First-principles data

| Crystal | Symmetry | Case | Theory | Remark | Quadrupolar coupling constant of ⁹¹Zr [MHz] | Electric field gradient asymmetry parameter |
|---|---|---|---|---|---|---|
| monoclinic ZrO2 | P21/c | La on Zr's site next to a vacancy of O, charge -2, spin 1/2, on the O site with 3 Zr at a mean 2.09 Å, about C1 symmetry, nucleus: Zr with 6 O at 2.16 to 2.46 Å, with the most spin | HSE | not checked against measurements | -35.8 | 0.30 |